crystal & space group & case & method & remark & result \\
\hline
InAlP$_2$ (P-4m2) with 3.12% of the P sites occupied by Se (6.8×10²⁰ cm⁻³) & - & ordered-alloy model without spin-orbit coupling, periodic arrangement of neutral dopant atoms, undoped bulk r2SCAN cell dimensions & HSE06 on r2SCAN geometries & this method missed its lab check; the sampled k-points may miss some valleys & optical mass of the pristine host at the same free-electron density with compensating jellium 0.415 mₑ; unscreened plasma energy E$_p$ of the undoped host with an equal conduction-electron density on a uniform positive background 1.50 eV \\
AlN & P63mc & recoiling Al atom, wurtzite structure, bonded to 4 N, 192-atom cell at 0 K, kicked about 3° off [10-10], 59° from pointing at a bonded neighbour, on a line that passes 0.5 Å from the N atom 3.6 Å ahead & r2SCAN molecular dynamics & not checked against measurements; a lower window of damage may have been missed & minimum recoil energy to leave any persistent lattice defect 93.0 eV; TDE for Frenkel pair production (PKA or any other atom) 93.0 eV \\